DFT results

Formula & Space group & Functional & Result \\
\hline
Ag2WS4 & P-42m & HSE06 hybrid DFT & calculated minimum direct energy gap 2.08 eV; bandgap calculated with spin–orbit coupling (SOC) 1.84 eV; calculated minimum vertical band gap in the presence of SOC 2.06 eV \\
NaBi3O4Cl2 & Amm2 & r2SCAN meta-GGA & hole effective mass along the b axis 1.3 m_e; hole effective mass along c 4.5 m_e; m*h,a 4.7 m_e \\
In2NpBr4Cl2 & C2/m & r2SCAN+U & mean atoms-in-molecules (AIM) basin volume for In 35.1 Å^3; mean atoms-in-molecules (AIM) basin volume for Np 19.1 Å^3; mean atoms-in-molecules (AIM) basin volume for Br 39.2 Å^3; mean atoms-in-molecules (AIM) basin volume for Cl 33.5 Å^3 \\
Ag2S & P212121 & r2SCAN meta-GGA & principal EFG component Vzz at the S site -2.88 ×10²¹ V/m²; asymmetry parameter of the electric field gradient at S 0.75; S NQCC (absolute value) 4.83 MHz; frequency of the uppermost S NQR line 2.63 MHz \\
Hg2TaBr5 & I4mm & r2SCAN+rVV10 & calculated Eg 0.07 eV \\
Sc3MnFe8 & R3m & r2SCAN meta-GGA & worst-axis resistivity scaling figure of merit ρ0 × λ 15.5 ×10⁻¹⁶ Ω m²; charge-current spin polarization Pj 32 % \\
Ag2SbCl8 & C2/m & r2SCAN+rVV10 & mean atoms-in-molecules (AIM) basin volume for Ag 19.5 Å^3; mean atoms-in-molecules (AIM) basin volume for Sb 12.7 Å^3; mean atoms-in-molecules (AIM) basin volume for Cl 28.8 Å^3 \\
CaNiZn & Pnma & r2SCAN meta-GGA & imaginary part of the dielectric constant due to interband transitions at 3 eV 8.4; imaginary part of the dielectric constant due to interband transitions at 5 eV 2.9 \\
AgBiMo4O14 & I4 & r2SCAN meta-GGA & band gap pressure coefficient -60.2 meV/GPa; calculated slope of Eg versus the natural logarithm of volume 3.29 eV; calculated hydrostatic deformation potential of the lowest direct gap (dE/d ln V) 3.23 eV; hydrostatic bulk modulus 54.6 GPa \\
Ca2Au12Zn5 & R-3m & r2SCAN meta-GGA & 5d orbital population per Au atom (occupied states) 9.8; occupied Au 5d band centre relative to EF -4.73 eV; 3d orbital population per Zn atom (occupied states) 10; occupied Zn 3d band centre relative to EF -7.76 eV \\
Nb4AuIn & Cmmm & r2SCAN meta-GGA & orbital-resolved DOS at EF for Nb 4d (eV⁻¹ per Nb atom) 0.66; orbital-resolved DOS at EF for Au 5d (eV⁻¹ per Au atom) 0.12; orbital-resolved DOS at EF for In 5s (eV⁻¹ per In atom) 0.038; orbital-resolved DOS at EF for In 5p (eV⁻¹ per In atom) 0.31 \\
Mn2Cu4InSn & R-3m & r2SCAN meta-GGA & C_abs/V of a small sphere in water (400–700 nm) 17 μm²/μm³; C_abs/V of a small sphere in water (700–1350 nm) 7.6 μm²/μm³ \\
Fe2TeO6 & P42/mnm & r2SCAN+U shifted to the HSE06 gap & no(589 nm) 2.21; refractive index along the c axis at 589 nm 2.34 \\
ScCoCu & Imma & r2SCAN meta-GGA & modulus of rigidity 51.6 GPa; tensile modulus 136 GPa; ν 0.32; ρ 6.53 g/cm^3; hydrostatic bulk modulus 125 GPa; elastic anisotropy index Aᵁ 0.75 \\
Mg7In12Ga & R-3 & r2SCAN meta-GGA & 4p orbital population per Ga atom (occupied states) 2.6; occupied Ga 4p band centre relative to EF -2.92 eV \\
Sc2Zn2Ga & C2/m & r2SCAN meta-GGA & Js 0.023 T; spin polarisation P(EF) 7 % \\
Co2ZnIn & Pmmm & r2SCAN meta-GGA & bare conduction-electron plasma energy Ep 6.39 eV; minimum principal-axis bare plasma energy ħω_p,min 6.18 eV; lowest-energy plasmon 13.87 eV; percentage of solar radiation absorbed by an opaque slab 42 %; luminous transmittance of a 10 nm thick film 32 %; spectral width of the indefinite-permittivity range 0.00 eV \\
CdInSnS4 & Imma & HSE06 hybrid DFT & bandgap calculated with spin–orbit coupling (SOC) 0.00 eV \\
Sc2AgSi2 & P4/mbm & r2SCAN meta-GGA & imaginary part of the dielectric constant due to interband transitions at 0.5 eV 40; imaginary part of the dielectric constant due to interband transitions at 0.75 eV 29; imaginary part of the dielectric constant due to interband transitions at 1 eV 25; imaginary part of the dielectric constant due to interband transitions at 1.25 eV 20; imaginary part of the dielectric constant due to interband transitions at 1.5 eV 18; imaginary part of the dielectric constant due to interband transitions at 2 eV 17 \\
Mn2HfS4 & P4122 & r2SCAN shifted to the HSE06 gap & refractive index extrapolated to infinite wavelength 2.65; electronic part of the relative permittivity (εel) 7.02; real refractive index (589 nm) 2.94; birefringence Δn at long wavelengths 0.010; Δn(589 nm) 0.018; direct absorption edge (α = 1 μm⁻¹) 2.13 eV \\
Sc6InBi & P4/mmm & r2SCAN meta-GGA & principal EFG component Vzz at the In site -0.30 ×10²¹ V/m²; asymmetry parameter of the electric field gradient at In 0.00; In NQCC (absolute value) 5.67 MHz; frequency of the uppermost In NQR line 0.944 MHz; principal EFG component Vzz at the Bi site -1.44 ×10²¹ V/m²; asymmetry parameter of the electric field gradient at Bi 0.00 \\
Y5GeSe4 & I4/m & r2SCAN meta-GGA & 4d orbital population per Y atom (occupied states) 2.1; 4s orbital population per Ge atom (occupied states) 1.3; occupied Ge 4s band centre relative to EF -8.85 eV; 4p orbital population per Ge atom (occupied states) 3.3; occupied Ge 4p band centre relative to EF -2.31 eV; 4p orbital population per Se atom (occupied states) 4.6 \\
YScPdPt & Amm2 & r2SCAN meta-GGA & density of states at the Fermi energy 0.63 per eV per atom \\
Pd12Sn3Si & P4/mmm & r2SCAN meta-GGA & mean interband ε″ (800–2500 nm) 50 \\